Calculated properties

Task: estimate the r2SCAN result for intermetallic Ni2Cu4Al9 (P-3m1) (5 GPa).
Answer: DOS within ~0.4 eV of EF 0.209 states/eV per atom

Task: estimate the PBEsol+DMFT result for intermetallic Cr3FeCo4 (I4/mmm) (+1.5% (001) biaxial strain).
Answer: max. long-lived d moment (PM state) 1.017 μ_B, largest instantaneous d-shell magnetic moment 2.080 μ_B and ratio of the quasiparticle effective mass to the band mass 1.747

Q: What does r2SCAN+SOC give for Hf2Sn (I4/mmm) (+3% biaxial strain in the (001) plane, other dimensions held) (remark: doubtful: the average over energy may be far from the value at the Fermi level itself, and can even change the other way)?
A: The DOS within ~0.2 eV of EF is 0.497 states/eV per atom.

Task: estimate the HSE06+D3 result for skippenite (Bi2Se2Te) (R-3m) (+2.4% uniaxial strain along [0001]).
Answer: strong optical absorption onset E_onset at 10 μm⁻¹ 1.864 eV, reflectance (589 nm) 52.48 %, n at 589 nm 5.872, k at 589 nm 1.486, n at 193 nm 0.924 and k at 193 nm 1.610

Task: estimate the PBEsol result for intermetallic WAg2Ni2 (C2/m).
Answer: enthalpy of formation 0.3 eV/atom

Task: estimate the revTPSS result for intermetallic TaCr5 (Cmmm).
Answer: DOS within ~0.2 eV of EF 0.610 states/eV per atom

Q: What does PBEsol give for intermetallic Pt2AgCu2 (I4mm)?
A: The enthalpy of formation is 0.0 eV/atom.

Q: What does PBEsol give for the magnesium yttrium oxide Mg2Y2O5 (P6_3/mmc)?
A: The me* is 0.42 m0.